Formula  Symmetry  Case  Functional  Remark  Result
W  Im3̄m, No. 229  suspended 0.44 nm diameter [100]-oriented nanowire, 3 atoms per unit cell  DFT (r2SCAN)  magnetic here, unlike the bulk, perhaps spuriously  DOS at E_F 0.405 states/(eV atom)
Rh  Fm-3m  free-standing 1.14 nm thick (100) film, 6 atomic layers  PBEsol on rescaled r²SCAN geometries  -  DOS at E_F 1.28 states/(eV atom)
Al₆Re  Cmcm, No. 63  disorder due to antisite defects, degree of long-range order η = 0.00, 1 for perfect order, 0 for a random alloy  LDA on PBEsol geometries  the perfect host distorts too; the lattice partly rebuilt itself on relaxing; a cell changed shape, which a film might not allow; not fully relaxed  DOS at E_F 0.39 states/(eV atom); energy per atom relative to the perfect crystal 0.171 eV/atom
CoSi  P2₁3, No. 198  freestanding 0.62-nm-thick (110)-oriented thin film, 12 atomic planes, top and bottom surfaces Si-terminated, each truncated 0.58 Å outside the adjacent Co/Si plane  RPBE on rescaled r²SCAN geometries  functionals differ widely on its moments  DOS at E_F 0.804 states/(eV atom)
TiSi₂  Fddd, No. 70  freestanding 2.98-nm-thick (001)-oriented thin film, a < b < c, 14 atomic layers thick  DFT (r2SCAN)  -  DOS at E_F 0.364 states/(eV atom)
PdAl  P2₁3, No. 198  randomly distributed Al vacancies, 12% of Al sites, equivalent to 6.2 per 100 total lattice sites  r²SCAN on PBEsol geometries  -  DOS at E_F 0.34 states/(eV atom)
Cu  Fm-3m  free-standing 0.62 nm thick (111) film, 3 atomic layers  DFT (r2SCAN)  -  DOS at E_F 0.354 states/(eV atom)
Nb  Im3̄m, No. 229  freestanding 0.7-nm-thick (110)-oriented thin film, 3-layer slab  PBEsol on rescaled r²SCAN geometries  -  DOS at E_F 1.26 states/(eV atom)
NiSi2  Fm-3m  free-standing 3.11 nm thick (111) film, 30 atomic layers, both faces Si-terminated and cut 0.78 Å above the next Ni layer  DFT (r2SCAN)  -  DOS at E_F 0.270 states/(eV atom)
NiAl  Pm3̄m, No. 221  freestanding 0.74-nm-thick (111)-oriented thin film, 9 atomic planes, Al termination on each side, ordered F adsorption on the top surface at 7.1 atoms nm⁻²  RPBE on rescaled r²SCAN geometries  -  electronic density of states D(E_F) per atom of the conducting material 0.574 states/(eV atom)
MoP  P-6m2  free-standing 1.11 nm thick (0001) film, 7 atomic layers, both faces Mo-terminated, with 5.5 F atoms/nm² adsorbed in an ordered layer on the top face  RPBE on rescaled r²SCAN geometries  functionals differ widely on its moments  electronic density of states D(E_F) per atom of the conducting material 0.961 states/(eV atom)
VSi2  P6222  randomly placed Si vacancies, 5.8 per 100 lattice sites, or 9% of the Si sites  LDA on PBEsol geometries  -  DOS at E_F 0.53 states/(eV atom)
Ir  Fm3̄m, No. 225  freestanding 1.78-nm-thick (111)-oriented thin film, thickness: 8 atomic layers, adsorbate: F (ordered, top side only), coverage: 7.8 atoms/nm²  RPBE on rescaled r²SCAN geometries  -  electronic density of states D(E_F) per atom of the conducting material 0.949 states/(eV atom)
CoSi₂  Fm3̄m, No. 225  freestanding 1.13-nm-thick (110)-oriented thin film, thickness: 6 atomic layers, adsorbate: F (ordered, top side only), coverage: 5 atoms/nm²  DFT (r2SCAN)  -  electronic density of states D(E_F) per atom of the conducting material 0.414 states/(eV atom)
Rh₂Si  Pnma, No. 62  rhodium atoms randomly occupying silicon lattice sites, 19% of Si sites, equivalent to 6.2 per 100 total lattice sites  r²SCAN on PBEsol geometries  the perfect host distorts too  DOS at E_F 0.91 states/(eV atom)
Pd₂Si  P6̄2m, No. 189  suspended 0.47 nm diameter [21̄1̄0]-oriented nanowire, 8 atoms per unit cell, composition Pd₅Si₃  DFT (r2SCAN)  partly reconstructed from the ideal cut; magnetic here, unlike the bulk, perhaps spuriously; functionals differ widely on its moments  DOS at E_F 0.258 states/(eV atom)
Mo  Im-3m  free-standing 4.01 nm thick (110) film, 18 atomic layers  PBEsol + non-self-consistent spin-orbit coupling on rescaled r²SCAN geometries  -  DOS at E_F 0.642 states/(eV atom)
TiSi  Pnma, No. 62  freestanding 1.09-nm-thick (010)-oriented thin film, 6-layer slab  DFT (r2SCAN)  -  DOS at E_F 0.537 states/(eV atom)
HfSi  Pnma  antisite disorder, long-range order parameter 0.75, where 1 is ordered and 0 random  DFT-PBEsol  the lattice partly rebuilt itself on relaxing; a cell changed shape, which a film might not allow  DOS at E_F 0.48 states/(eV atom); energy per atom relative to the perfect crystal 0.338 eV/atom
RhAl  Pm3̄m, No. 221  freestanding 1.05-nm-thick (110)-oriented thin film, thickness: 5 atomic layers, adsorbate: Cl (ordered, top side only), coverage: 8 atoms/nm²  RPBE on rescaled r²SCAN geometries  -  electronic density of states D(E_F) per atom of the conducting material 0.325 states/(eV atom)
NbSi₂  P6₂22, No. 180  suspended 0.65 nm diameter [0001]-oriented nanowire, 15 atoms per unit cell, composition Nb₅Si₁₀  PBEsol + non-self-consistent spin-orbit coupling on rescaled r²SCAN geometries  partly reconstructed from the ideal cut  DOS at E_F 0.370 states/(eV atom)
HfN  Fm-3m  randomly placed Hf vacancies, 2.9 per 100 lattice sites, or 6% of the Hf sites  r²SCAN on PBEsol geometries  -  DOS at E_F 0.26 states/(eV atom)
Ru  P63/mmc  free-standing 1.35 nm thick (11-20) film, 10 atomic layers  PBEsol on rescaled r²SCAN geometries  functionals differ widely on its moments  DOS at E_F 1.19 states/(eV atom)
Al3Sc  Pm-3m  randomly placed interstitial N atoms, 2.9 per 100 lattice sites  DFT-PBEsol  -  DOS at E_F 0.34 states/(eV atom)